Formula & Symmetry & Case & Method & Remark & Result \\
\hline
CdZn$_2$SeTe$_2$ & I$\bar{4}$m2, No. 119 & neutral V$_{Se}$, supercell of 30 atoms & r²SCAN & - & average outward displacement of the defect's nearest neighbors 0.106 Å; maximum atomic displacement in the host lattice 0.802 Å \\
Mg$_4$IrPtAl$_2$ & P$\bar{6}$m2, No. 187 & Ag$_{Pt}$, 1 out of 4 & r2SCAN+SOC & doubtful & substitution energy E$_{sub}$ 2.43 eV \\